Simulation summary

| Compound | System | Method | Remark | N-Si separation at the saddle point for the dissociating bond [Å] | ν‡ (magnitude of the imaginary frequency, fixed slab) [cm^-1] | Total net Bader charge of the adsorbed species in the TS geometry [e] | ZPE correction to the forward barrier [eV] |
|---|---|---|---|---|---|---|---|
| SiH₂N(CH₃)₂* → N(CH₃)₂* + SiH₂* on Si-terminated C54-TiSi₂(111) | - | rev-vdW-DF2 | - | 2.94 | 139 | -0.74 | -0.08 |
| reaction SiN(C(CH3)(NCH(CH3)2))(CH(CH3)2)* → iPr-amd* + Si* on Si-terminated CoSi2(111) | iPr-amd: N,N'-diisopropylacetamidinate | rev-vdW-DF2 | a much lower path may exist | 2.45 | 51 | -0.26 | -0.10 |
| the reaction SiN* → N* + Si* on Ni/Si-terminated NiSi(111) | - | rev-vdW-DF2 | - | 2.49 | 293 | -1.75 | -0.03 |